crystal; system; method; remark; offset of the highest occupied level from that of the polar Pca2_1 film, aligned at the anions [eV]; CBO with respect to the polar Pca21 film, aligned at the anions [eV]
P42/nmc tetragonal ZrO2, Ga on 6.25% of cation sites, compensating O vacancies on 1.56% of O sites; coherent with the (001) plane of the polar phase at -3% biaxial strain, in its own most stable orientation, one SQS supercell (Zr30Ga2O63); HSE06 on r²SCAN+rVV10 geometries; not checked against measurements; -0.17; -0.04